First-principles data

[DFT-r2SCAN] TiTaPt2(111) surface (#123): surface energy γ = 2.2 J m⁻²
[DFT-HSE06] Ba3Zr2TiO9 (P-3m1): calculated minimum direct band gap = 4.29 eV, calculated band gap in the presence of spin-orbit coupling = 4.07 eV, mass density = 6.24 g/cm^3, E_hull (compound itself excluded from the hull) = 4 meV atom⁻¹
[DFT-PBEsol] Pt5AlSi (#123): compression modulus = 242 GPa
[r2SCAN+rVV10] HfNi8InGa6 (#221): net magnetic moment μ = 0.0 Bohr magnetons per atom
[the study of a defect (r2SCAN, against HSE06's band edges)] HfB2O5 (#14), Cl_i: mid-gap defect formation energy in the most favourable chemical-potential limit = 7.51 eV, E_f(Cl_i) at EF = E_VBM + Eg/2 with μ_Cl at its elemental value = 6.31 eV
[DFT-r2SCAN] Mg3Se2S(30-32) surface (#194): IP = 5.0 eV
[DFT-r2SCAN] YNi4Ru (#65): modulus of rigidity (G) = 70 GPa, Young's modulus E = 184 GPa
[r2SCAN+rVV10] Ca16Si3Sb2Te7 (#1), neutral V_Te, Te-rich regime: ΔEf = 4.3 eV
[DFT-r2SCAN] Ba3MgZn2O6 (#151) (remark: with most of the surface rearranged): area-averaged γ of the equilibrium crystal shape (ECS) = 0.95 J m⁻², area fraction of the dominant facet family in the Wulff shape = 58 %, Wulff shape flatness = 1.03, crystal elongation from the Wulff construction = 1, sphericity Ψ of the equilibrium particle shape = 0.95, formation energy ΔEf for a 5 nm crystallite = -2.321 eV/atom
[the study of adsorption in HSE06+D4 (starting from r2SCAN+rVV10's structures)] Na4CuSc2In3ZrS12 (C2/m), (001) surface, slab: large: adsorption energy E_ads of CO calculated using HSE06 with the D4 dispersion correction = -0.91 eV
[DFT-r2SCAN] Ga3O4F (#58): mass density = 4.67 g/cm^3, E_hull (compound itself excluded from the hull) = 45 meV atom⁻¹, cohesion energy = 4.77 eV/atom
[DFT-r2SCAN] Tl4RhRu3O14 (Pmma): formation energy from the elements = -1.0 eV/atom
[r2SCAN+rVV10] AgBe6Au11O24 (#12): net magnetic moment μ = 0.0 Bohr magnetons per atom
[DFT-r2SCAN] DyUO4 (I41/amd): modulus of rigidity (G) = 71 GPa, Young's modulus E = 192 GPa
[r2SCAN+U ΔSCF] Gd3LuMgSi3O13 (#173): Stokes shift energy of trivalent cerium = 0.38 eV
[r2SCAN0] SnSi23O48 (#65): cell volume per atom = 8 A^3/atom